{"formula": "Ti4ZrN4", "sg": "I4/m", "xc": "PBEsol", "density of states within about 0.2 eV of the Fermi level [states/eV per atom]": 0.474, "shear modulus (Hill average) [GPa]": 145.6, "Young's modulus (Hill average) [GPa]": 364.7, "elastic constant C11 [GPa]": 466.3, "elastic constant C12 [GPa]": 126.1, "elastic constant C13 [GPa]": 136.8}
{"formula": "orthorhombic TiTaN2", "sg": "Pmmn", "case": "at the lattice parameters of TiMoN2", "xc": "WC", "density of states within about 0.2 eV of the Fermi level [states/eV per atom]": 0.359}
{"formula": "orthorhombic WZrTi2N4", "sg": "Pmm2", "xc": "mBEEF", "density of states within about 0.2 eV of the Fermi level [states/eV per atom]": 0.468}
{"formula": "ScHfAu2", "sg": "I4/mmm", "case": "on the lattice of ScHfIr2", "xc": "r²SCAN", "density of states within about 0.2 eV of the Fermi level [states/eV per atom]": 0.842, "mean Fermi velocity [10⁵ m/s]": 4.896, "Drude plasma energy (mean over directions) [eV]": 5.900, "Drude plasma energy (in the basal plane) [eV]": 6.144, "Drude plasma energy (along c) [eV]": 5.379, "resistivity times mean free path, ρλ (mean over directions) [10⁻¹⁶ Ω m²]": 7.976}
{"formula": "tetragonal HfAg2", "sg": "P4/nmm", "case": "at 5 GPa", "xc": "r²SCAN+SOC", "density of states within about 0.2 eV of the Fermi level [states/eV per atom]": 0.330}
{"formula": "hexagonal AlMoSiN", "sg": "P6_3mc", "xc": "HISS", "density of states within about 0.2 eV of the Fermi level [states/eV per atom]": 0.307}
{"formula": "orthorhombic TaNb2VN4", "sg": "Pmm2", "xc": "r²SCAN", "density of states within about 0.2 eV of the Fermi level [states/eV per atom]": 0.072}
{"formula": "tetragonal ordered PdAl0.5Ga0.5", "sg": "P4/mmm", "xc": "r²SCAN+rVV10", "density of states within about 0.2 eV of the Fermi level [states/eV per atom]": 0.305, "mean Fermi velocity [10⁵ m/s]": 9.905}